Simulation summary

- hexagonal Ti6CSb2 [P-62m, No. 189]: SevenNet-l3i5 (machine-learned potential) ΔH_f -0.52 eV per atom
- tetragonal SrRuP [P4/nmm, No. 129], -0.8% equibiaxial strain in (001): PBEsol cell volume per atom 23.2 Å³/atom
- CuPt-ordered InAlP2 [R3m, No. 160], under 3 GPa pressure: r²SCAN volumetric change -3.484 %
- ScCo2Pb [Fm-3m]: HSE06 (remark: doubtful; without LO-TO splitting) maximum zone-center phonon frequency (no LO-TO splitting) 239 cm⁻¹